In3GaAl2As6 (Pm), Ge substituting for Al (site 2 of 2), 1 in 4 | r2SCAN+D3(BJ)-ATM (remark: doubtful) | substitution energy 1.87 eV
Mo3 Se7 Ta1 Te1 (P1, No. 1), Sb_Se (site 1 of 7), substituted fraction x = 1/14 | rVV10 | substitution energy 1.77 eV
Gd3CI3 (P21/m), Y substituting for Gd (3-fold site), 1 in 12 | PET-OMat-S (machine-learned potential) | substitution energy -0.02 eV
Ag1 Cu1 In1 Mg1 (F4̄3m, No. 216), Ga_In, substituted fraction x = 1/8 | TM (remark: doubtful: it includes the strain energy of another functional's geometry) | substitution energy -0.08 eV
Sc4PdNi2Cu (R-3m), Zn substituting for Pd, 1 in 4 | WC (remark: doubtful: it includes the strain energy of another functional's geometry) | substitution energy 1.12 eV
Ga3 In5 S3 Se5 (P3m1, No. 156), N_S (site 1 of 3), substituted fraction x = 1/9 | r2SCAN+D3(BJ) | substitution energy 3.00 eV
La3 Pd12 Ti1 (P4/mmm, No. 123), Hf_La (site 1 of 2), substituted fraction x = 1/6 | WC (remark: doubtful: it includes the strain energy of another functional's geometry) | substitution energy -0.45 eV
Ag3 Rb1 Se2 (P3̄m1, No. 164), S_Se, substituted fraction x = 1/12 | SOGGA (remark: doubtful: it includes the strain energy of another functional's geometry) | substitution energy -0.10 eV
Al2 Hf1 Pd4 Ti1 (P6̄m2, No. 187), Ga_Al, substituted fraction x = 1/8 | r²SCAN | substitution energy 0.31 eV
Cr1 Ru3 (P6̄m2, No. 187), Mo_Cr, substituted fraction x = 1/9 | MS-PBEl (remark: doubtful: it includes the strain energy of another functional's geometry) | substitution energy -0.31 eV
In1 Mg1 Pt2 (P4/mmm, No. 123), Hg_In, substituted fraction x = 1/8 | AM05 (remark: doubtful: it includes the strain energy of another functional's geometry) | substitution energy 0.03 eV
Sr2CuO3 (Immm), Sb substituting for Cu, 1 in 5 | r²SCAN (remark: doubtful) | substitution energy 0.29 eV
Al8 Ir2 V1 (Immm, No. 71), Ge_Al (next to 7 Al, 3 Ir and 1 V), substituted fraction x = 1/32 | GGA-PBEsol | substitution energy 0.67 eV
Br1 Co1 Te1 (Cm, No. 8), Cl_Te, substituted fraction x = 1/12 | r2SCAN+rVV10 | substitution energy -0.58 eV
TaSn3S4Se4 (P2/m), Br substituting for Se (next to 3 Sn), 1 in 8 | GAM (remark: doubtful: it includes the strain energy of another functional's geometry) | substitution energy -0.43 eV
SrIrZn2 (P63/mmc), Li substituting for Zn, 1 in 16 | HSE06 (remark: doubtful: this method may have relaxed the cell to another structure than the given one) | substitution energy 0.41 eV